Calculated properties

| crystal | symmetry | system | functional | remark | result |
|---|---|---|---|---|---|
| the gas-phase reaction Sn(CF3)4 → Sn(CF3)3 + CF3 | - | - | a collision-limit estimate on CCSD(T)//PBE0-D3(BJ) | not checked against measurements | log10(k∞,max/s⁻¹) at 200 °C -8.4; log10(k∞,max/s⁻¹) at 300 °C -3.4; log10(k∞,max/s⁻¹) at 400 °C 0.1 |
| carbon adatom on free-standing single-layer 1T-SnS$_2$ | - | - | r2SCAN+rVV10 | the same atoms are lower as another defect; such values missed their lab check | double donor level (+/2+) above E$_v$ 0.24 eV; double donor level (+/2+) below E$_c$ 1.71 eV; CTL (+2/+1) w.r.t. vacuum -6.87 eV; donor level (0/+) above E$_v$ 1.07 eV; donor ionization energy (0/+) 0.88 eV; CTL (+1/0) w.r.t. vacuum -6.04 eV |
| substitutional tin impurity on a host site 2.3 Å below the stepped (10-15) face of ruthenium | - | - | BEEF-vdW on rescaled rev-vdW-DF2 geometries | the same calculation in rev-vdW-DF2 missed its lab check on pure metals | substitution energy E$_{sub}$ (Sn from solid α-Sn, Ru to solid Ru) 0.49 eV; seg. energy (ref. like site at depth 3.9 Å, negative favors this site) -0.11 eV |
| H$_2$O on am-SiO$_2$ with a surface OH concentration of 4.1×10¹⁴ cm⁻² | - | not dissociated, surface concentration 0.69E14 cm-2 | r2SCAN+rVV10 | one small patch, and a learned potential made the glass; the surface is metastable, as it has a lower form | total Bader charge summed over the adsorbate atoms, net of nuclear charge 0.03 e; adsorption-induced change in vacuum level, ΔE$_{vac}$ 0.25 eV |
| InGaZnO$_4$ quenched into the amorphous state at 270 K ps⁻¹ | - | Zn atom (bonded to 4 O; 3.36 Å from the defect) at an O vacancy holding two H (charge 0; as two H on metals; the missing O was bonded to 1 In, 1 Ga and 2 Zn; nearest metals Ga at 1.9 Å, Zn at 2.1 Å, Zn at 3.1 Å, In at 3.3 Å and In at 3.4 Å) | r²SCAN | such values missed their lab check; a learned potential made the glass; includes a lasting rearrangement of the glass | C_Q (e²qQ/h) of ⁶⁷Zn 25.0 MHz; η$_Q$ 0.12 |
| Cu | Fm-3m | pair of oxygen interstitials, 108-site supercell, O–O distance 4.30 Å, no shared host neighbors, each O coordinated by 6 Cu | r²SCAN | - | change in relaxation volume upon pair formation -0.6 Å^3; largest shift in position of any host atom 0.20 Å; q$_{Bader}$(O) -1.14 e; closest O-Cu contact 1.95 Å |
| cyclo[CH$_2$CH$_2$CH$_2$CH$_2$CH]* → cyclo[CH$_2$CH$_2$CH$_2$CHCH]* + H* on Rh(111) | - | - | rev-vdW-DF2 | not checked against measurements | energy of reaction with all species adsorbed separately -0.49 eV |
| ZnO | - | zinc-site gold, charge +2, spin 1/2, about Cs symmetry, nucleus: Au with 5 O at 2.01 to 2.31 Å, part of the defect, 2.31 Å from the atom with the most spin | DD-PBE0 on HSE06 geometries | - | site spin magnetisation (Voronoi-cell integration) 0.211 electrons |
| BP | F-43m | As solute atom at an P lattice site, coherent TB on (111),, rotation twin, q = 0 | r2SCAN (VASP) | - | closest arsenic–boron contact at the position nearest the plane of the fault 2.041 Å; As off-site displacement (site nearest the fault plane) 0.00 Å; Bader charge on As in the bulk-like region far from the fault -0.2 e; distance from As to its nearest B neighbor in the bulk-like region far from the fault 2.038 Å; As off-site displacement (far from the fault plane) 0.00 Å; relaxation volume at a bulk-like site far from the fault plane 3.8 Å^3 |
| non-crystalline In–Ga–Zn oxide with [In]:[Ga]:[Zn] = 1:3:2 | - | Ga atom (bonded to 5 O; to 4 O without the defect; 2.35 Å from the defect) at interstitial H (charge +1; as a hydroxyl; nearest metals Ga at 2.4 Å, Zn at 2.6 Å, In at 2.6 Å, Ga at 2.7 Å and Zn at 2.9 Å) | LAK on r2SCAN geometries | such values missed their lab check; a learned potential made the glass | ⁷¹Ga C_Q -12.6 MHz |
| deprotonation of [Sn(C$_3$H$_4$N$_2$)(H$_2$O)$_3$]²⁺ in water to give [Sn(C$_3$H$_4$N$_2$)(OH)(H$_2$O)$_2$]⁺ and H⁺ | - | ligand, in any protonation state: pyrazole | DLPNO-CCSD(T)/CBS//B3LYP-D4 plus ωB97M-V/SMD solvation with no outer waters and a literature proton hydration energy | the same calculation in ωB97M-V/SMD missed its lab check; the method's mean absolute error on like measurements is 4.4 log units | acidity constant pK_a at 25 °C -1.1 |
| gaseous WFCl3 | - | name: trichlorofluorotungsten | r2SCAN-D4//ωB97X-D3(BJ) | the singlet is spin-contaminated, so the true gap is probably about twice this | ΔE$_{elec}$(singlet − triplet) 0.36 eV |
| MgAl2O4 spinel | Fd-3m | interstitial As | r²SCAN | the spin is unsure; a lower state may be missing; the guest may have taken a host atom's site | unpaired electron count at charge -3 0.0 |
| baddeleyite-type HfO$_2$ | - | hafnium-site potassium, best-case growth conditions for incorporation, μ_K = -2.19 eV and μ_Hf = -9.21 eV with the elemental standard states as zero | r2SCAN with HSE06 band edges + a polaron self-interaction correction | not checked against measurements | charge-state -2 formation energy (E$_F$ at the VB maximum) 8.63 eV |
| GaN | - | aluminum-nitrogen pair ($\mathrm{Al_{Ga}}$–$\mathrm{N_{i}}$), charge +2, spin 1/2, about C1 symmetry, nucleus: Ga with 4 N at 1.88 to 2.12 Å, 2.62 Å from the atom with the most spin | PBEsol on HSE06 geometries | - | ⁶⁹Ga quadrupolar coupling constant C$_Q$ 76.3 MHz; site spin magnetisation (Voronoi-cell integration) 0.026 electrons |
| the gas-phase reaction W(PF3)6 → W(PF3)5 + PF3 | - | - | ωB97M-V//PBE0-D3(BJ) in PySCF | this method missed its lab check | bond dissociation enthalpy, ΔH_298 200.6 kJ/mol |
| a-Ta$_2$O$_5$ with a surface OH coverage of 4.7 per nm² | - | reaction Ru(dmbd)(CO)3 → Ru(dmbd)(CO)2* + CO (Ru(dmbd)(CO)3 = tricarbonyl(2,3-dimethylbutadiene)ruthenium), surface cell area 1.27 nm², p = 10 Pa | transition-state theory on optB88-vdW//r2SCAN+rVV10 | not checked against measurements; one patch of a glass that a learned potential made; other bonds change too; the slab has a lower form | Arrhenius activation energy for desorption of the gaseous product at 250 °C 0.23 eV; log10 of the first-order rate constant for desorption of the gaseous product in s⁻¹ at 250 °C 11.9 |
| aqueous [Fe(CH2N4)(OH)(H2O)4]²⁺ | - | octahedral, sextet, ligand bound by 1 ring N, protonated at ring N; ligand, in any protonation state: tetrazolate | ωB97M-V/SMD//B3LYP-D4 with no outer waters | - | intrinsic atomic orbital partial charge on iron 1.90 e; intrinsic atomic orbital charge on the tetrazolate ligand 0.18 e; intrinsic atomic orbital (IAO) charge of the hydroxo ligand -0.54 e; mean q$_{IAO}$ per H₂O ligand 0.12 e; IAO charge on the most positive H 0.449 e; spin population on Fe 4.30 |
| CF$_2$⁺ → CF⁺ + F (gas phase) | - | - | ωB97M-V//ωB97X-D3(BJ) | not checked against measurements | dissociation energy D_0 3.07 eV |
| TiN | Fm-3m | [111] compression with full transverse and shear relaxation | r²SCAN | - | (V − V$_0$)/V$_0$ at 12% strain in compression -5.5 %; (V − V$_0$)/V$_0$ at 14% strain in compression -6.2 %; (V − V$_0$)/V$_0$ at 16% strain in compression -6.8 %; (V − V$_0$)/V$_0$ at 18% strain in compression -7.3 %; (V − V$_0$)/V$_0$ at 19.3% strain in compression -7.4 %; (V − V$_0$)/V$_0$ at 20% strain in compression -7.5 % |
| single Hf-for-Al substitution 2.5 Å under the mixed Al–Sc termination of Al$_3$Sc(111) | - | - | rev-vdW-DF2 | this method missed its lab check on pure metals | ΔE$_{sub}$ (Hf from Hf(s), Al to Al(s)) 1.03 eV; seg. energy (ref. like site at depth 4.9 Å, negative favors this site) -0.15 eV |
| bare CoSi$_2$(111) slab whose topmost trilayer is Si–Co–Si | - | surface Si atom (bonded to 3 Co and 2 Si, and to Co of the adsorbate; 0.1 Å below the adsorbate-free surface's top heavy atom) beside intact adsorbed Co(CO)3(NO), coverage 0.91 × 10¹⁴ cm⁻² | PBEsol ΔSCF on r2SCAN+rVV10 geometries | its lab check passed, but had no case like this; at best metastable, as a reacted form is lower | silicon 2p3/2 electron binding energy below the Fermi level after calibration against a single experimental peak 99.17 eV; binding energy offset of the silicon 2p3/2 photoemission peak from the substrate's own peak -0.41 eV |
| gaseous IrS3⁻ | - | triplet, anion of: iridium trisulfide | ωB97X-D3(BJ) | - | Hirshfeld charge on Ir 0.01 e; Hirshfeld net atomic charge on each sulfur -0.34 e; net Hirshfeld spin population at the Ir site 0.80; Hirshfeld spin population ρ$_{spin}$ of each S 0.40 |
| Ti | P63/mmc | dissolved Si | r²SCAN | this method missed its lab check | activation energy for interstitial diffusion at equilibrium, referenced to the most stable site 2.60 eV |
| InP (F-43m) with Si on 3.7% of the In sites (7.3×10²⁰ cm⁻³) | - | periodic array of neutral dopants, at the undoped r2SCAN+rVV10 lattice, no spin-orbit coupling | HSE06 on r2SCAN geometries | not checked against measurements | dopant-induced VB edge shift (host-core reference) -0.060 eV; unfolded spectral weight of the valence band maximum 96 %; VBM weight on Si 0.3 %; ΔE$_C$ on doping (host-core aligned) -0.261 eV; Bloch spectral weight of the CB edge 80 %; silicon character of the conduction band edge 5.8 % |
| hydroxylated m-ZrO$_2$(-111) surface (4.5 bridging OH/nm²) | - | bis(ethylcyclopentadienyl)ruthenium adsorbed on a full inhibitor layer of butanethiol (bound by BuSH + OH* → C4H9S* + H2O; 3.0 per nm²), less one molecule per cell,, lateral cell area: 1.33 nm² | ωB97M-V//r2SCAN+rVV10 | not checked against measurements; includes a rearrangement of the surface | molecular ΔE$_{ads}$ (negative for binding) -1.25 eV |
| MgSiO$_3$ glass | - | reaction Si-O + NH3 → Si-NH2 + H-O of one molecule with one Si-O bond, attack on Si bonded to 4 O, cleaving one typical 1.63 Å bond to O that bridges 2 Si at 125° | r2SCAN+rVV10 | this method missed its lab check on reaction energies; a learned potential made the glass; other bonds change too; the search is unsure in glasses with a metal | ΔG$_{rxn}$ (25 °C, each gas at 1 bar) 2.27 eV; ΔG$_{rxn}$ (400 °C, each gas at 1 bar) 2.90 eV; ΔG$_{rxn}$ (900 °C, each gas at 1 bar) 3.70 eV |
| gaseous MoCpCl(CO)3 | - | name: tricarbonylchloro(cyclopentadienyl)molybdenum | ωB97X-D3(BJ) | - | Hirshfeld charge on Mo 0.35 e; net Hirshfeld charge on the C₅H₅ ligand 0.06 e; Hirshfeld charge on Cl -0.32 e; minimum Hirshfeld charge on a single CO ligand -0.05 e; highest Hirshfeld charge on any carbonyl ligand -0.02 e |
| HCHO* → HCO* + H* on C49 TiSi$_2$(021) (Si-terminated, a < c < b setting) | - | - | harmonic transition-state theory on optB88-vdW//rev-vdW-DF2 | the same calculation in rev-vdW-DF2 missed its lab check on barriers; the surface itself rearranges | log10 of the forward rate constant in s⁻¹ at 200 °C 2.2; log10 of the forward rate constant in s⁻¹ at 300 °C 4.1; log10 of the forward rate constant in s⁻¹ at 400 °C 5.5 |
| electron-impact ion-pair formation from gas-phase SiHClI giving SiClI⁺ and H⁻ | - | - | ωB97M-V//ωB97X-D3(BJ) | not checked against measurements | thermochemical onset at 0 K 10.29 eV |
| gas-phase dissociative ionization e⁻ + InPhCl2 → InPhCl + Cl⁺ + 2 e⁻ | - | - | ωB97M-V//ωB97X-D3(BJ) | not checked against measurements | thermochemical onset at 0 K 16.98 eV |
| silicon-doped HfO$_2$, monoclinic P21/c polymorph, 6.25% cation-site doping | - | Hf$_{30}$Si$_2$O$_{64}$ SQS supercell, one configuration, matched to the polar phase's (001) plane at 0% biaxial strain, own lowest-energy orientation | r²SCAN | not checked against measurements | average clamped static dielectric constant 17.7; strain-clamped static permittivity along the film normal, with both the long axis and the twofold axis in the plane of the film 20.6; mean electronic dielectric constant 4.47; smallest principal static relative permittivity, strain-clamped 15.0; intermediate principal static κ at fixed strain 17.4; highest principal component of the static clamped-strain permittivity 20.8 |